Calculated properties

Cl on O's site in amorphous In-Zn oxide (In:Zn = 1:2), mean over sites by HSE06 (relaxed in HSE06) (remark: a learned potential made the glass; not checked against measurements; the sites that gave a value needn't be typical) -> O-vacancy filling reaction energy vs. ½Cl$_2$ (q$_{empty}$ = +2, q$_{filled}$ = +1, E$_F$ at CBM, favorable below zero) -2.01 eV
Cl_O in amorphous In-Zn oxide (In:Zn = 2:1), at an O site originally bonded to Zn at 1.96 Å, Zn at 2.04 Å, In at 2.13 Å, In at 2.20 Å by DD-PBE0 (remark: a learned potential made the glass; not checked against measurements; one site in one model) -> O-vacancy filling reaction energy vs. ½Cl$_2$ (q$_{empty}$ = 0, q$_{filled}$ = +1, E$_F$ at CBM, favorable below zero) -1.71 eV, O-vacancy filling reaction energy vs. ½Cl$_2$ (q$_{empty}$ = +2, q$_{filled}$ = +1, E$_F$ at CBM, favorable below zero) -1.64 eV
substitutional chlorine impurity (Cl_O) in amorphous In-Ga-Zn-O of composition In:Ga:Zn = 10:1:1, at an O site originally bonded to In at 2.01 Å, In at 2.12 Å, In at 2.14 Å by hybrid DFT (HSE06) (remark: a learned potential made the glass; not checked against measurements; one site in one model; includes a lasting rearrangement of the glass) -> O-vacancy filling reaction energy vs. ½Cl$_2$ (q$_{empty}$ = 0, q$_{filled}$ = +1, E$_F$ at CBM, favorable below zero) -1.71 eV, O-vacancy filling reaction energy vs. ½Cl$_2$ (q$_{empty}$ = +2, q$_{filled}$ = +1, E$_F$ at CBM, favorable below zero) -2.00 eV